Crystal & Space group & System & Functional & Electronic DOS in a window of about ±0.2 eV centered on the Fermi energy [states/eV per atom] & Energy difference ΔE with respect to the unstrained lattice [meV/atom] & Tangential stress [GPa] \\
\hline
tetragonal Hf$_{2}$PdAs$_{4}$ & P$\bar{4}$m2 & [110], [001] shear strain component = +2.25% & PBEsol & 0.333 & 1.859 & 1.461 \\